[AM05] BaCa3S4 [Pm-3m]: excess enthalpy over a mechanical mixture of Fm-3m CaS and Fm-3m BaS = 109.4 meV/atom